Hg3As4O12I2 (No. 2) by HSE => theoretical direct band gap 2.02 eV, theoretical Eg (with SOC) 1.76 eV